Computed values

Calculations on the removal of one surface atom as GaBr3(g) on rearranged OH-terminated amorphous InGaZnO4 with 3.4 OH/nm² replaced by Br (1.16 nm² slab cell) with r²SCAN+rVV10 (remark: not checked against measurements; a rebuilt layer, which a real surface needn't reach; an upper bound; one patch of a glass that a learned potential made) yield a removal energy (at the easiest site found, with any ligands taken from the surface) of 5.48 eV. With rev-vdW-DF2, we obtain for the band of the B-F stretch of F bonded to B and Ru (one mode per cell) at the reacting site before the step F* + BF2* → BF3 (earlier: BF3 dissociates at its bond to F) on clean Ru(0001) surface (1.0 nm² per periodic cell) (remark: such values missed their lab check in r2SCAN+rVV10) a harmonic wavenumber of 963 cm-1. Calculations on the zinc–barium neutral-atom pair in isolation (lowest electronic state found, positive when Ba carries the partial positive charge) with scalar-relativistic r²SCAN yield a dipole moment (1.3 Å apart) of 6.41 D, a dipole moment (1.4 Å apart) of 6.73 D, a dipole moment (1.5 Å apart) of 6.93 D, a dipole moment (1.6 Å apart) of 7.05 D, a dipole moment (1.8 Å apart) of 7.16 D and a dipole moment (2 Å apart) of 7.25 D. When Al (Fm-3m) at ambient pressure is measured, a = 4.05 Å. Calculations on Al (space group Fm-3m) (under a constant hydrostatic pressure of 8 GPa) with RPBE yield a lattice constant a of 3.947 Å.